DFT results

* substitution equilibrium [TiO(OH)$_{4}$]²⁻ + C$_{6}$H$_{8}$O$_{7}$ ⇄ [Ti(C$_{6}$H$_{5}$O$_{7}$)(OH)$_{3}$]²⁻ + 2 H$_{2}$O in aqueous medium, ligand, in any protonation state: citrate: PBE0-D3(BJ)/SMD//B3LYP-D4 with no outer waters (remark: not checked against measurements, and ωB97M-V/SMD's mean absolute error on binding constants is 8.1 log units) log_10 K (25 °C) 31.6
* aqueous-phase ligand exchange between [ReO$_{2}$F$_{3}$(H$_{2}$O)] and HF yielding [ReO$_{2}$F$_{3}$(HF)] + H$_{2}$O: ωB97M-V/SMD//B3LYP-D4 with no outer waters (remark: not checked against measurements, and ωB97M-V/SMD's mean absolute error on binding constants is 8.1 log units) log_10 K (25 °C) -7.8, Δ$_{r}$G° at 25 °C 44.3 kJ mol⁻¹
* aqueous-phase ligand exchange between [MoO$_{2}$(C$_{3}$H$_{3}$O$_{4}$)(OH)(H$_{2}$O)] and C$_{3}$H$_{4}$O$_{4}$ yielding [MoO$_{2}$(C$_{3}$H$_{3}$O$_{4}$)$_{2}$(H$_{2}$O)] + H$_{2}$O, ligand, in any protonation state: malonate: r²SCAN-D4/SMD//B3LYP-D4 with 12 explicit outer waters (remark: not checked against measurements, and ωB97M-V/SMD's mean absolute error on binding constants is 1.8 log units; a species often fell apart among outer waters) log_10 K (25 °C) -1.3
* the aqueous equilibrium [Zr(OH)4(H2O)2] + C2H6O2 ⇌ [Zr(C2H5O2)(OH)3(H2O)] + 2 H2O, ligand, in any protonation state: ethylene glycol: LC-ωPBE-D3(BJ)/SMD//B3LYP-D4 with no outer waters (remark: not checked against measurements, and ωB97M-V/SMD's mean absolute error on binding constants is 8.1 log units) log_10 K (25 °C) 1.8
* aqueous complex formation ([Hf(OH)$_{2}$(H$_{2}$O)$_{6}$]^2+ + C$_{2}$H$_{2}$O$_{4}$ = [Hf(C$_{2}$O$_{4}$)(H$_{2}$O)$_{6}$]^2+ + 2 H$_{2}$O), ligand, in any protonation state: oxalate: ωB97M-V/SMD//B3LYP-D4 with 12 explicit outer waters (remark: not checked against measurements, and ωB97M-V/SMD's mean absolute error on binding constants is 1.8 log units) log_10 K (25 °C) 12.9, Δ$_{r}$G° at 25 °C -73.9 kJ mol⁻¹
* aqueous-phase ligand exchange between [Ge(C$_{3}$H$_{3}$O$_{4}$)(OH)$_{3}$] and C$_{3}$H$_{4}$O$_{4}$ yielding [Ge(C$_{3}$H$_{2}$O$_{4}$)$_{2}$(H$_{2}$O)$_{2}$] + H$_{2}$O, ligand, in any protonation state: malonate: r²SCAN-D4/SMD//B3LYP-D4 with no outer waters (remark: not checked against measurements, and ωB97M-V/SMD's mean absolute error on binding constants is 8.1 log units) log_10 K (25 °C) -1.2
* aqueous-phase ligand exchange between [WF$_{4}$(OH)(H$_{2}$O)] and HF yielding [WF$_{5}$(H$_{2}$O)] + H$_{2}$O: PBE0-D3(BJ)/SMD//B3LYP-D4 with no outer waters (remark: not checked against measurements, and ωB97M-V/SMD's mean absolute error on binding constants is 8.1 log units) log_10 K (25 °C) 1.4
* aqueous-phase ligand exchange between [MoO$_{2}$(OH)$_{2}$(H$_{2}$O)] and C$_{3}$H$_{6}$O$_{3}$ yielding [MoO$_{2}$(C$_{3}$H$_{5}$O$_{3}$)(OH)(H$_{2}$O)] + H$_{2}$O, ligand, in any protonation state: L-lactate: LC-ωPBE-D3(BJ)/SMD//B3LYP-D4 with no outer waters (remark: not checked against measurements, and ωB97M-V/SMD's mean absolute error on binding constants is 8.1 log units) log_10 K (25 °C) 1.7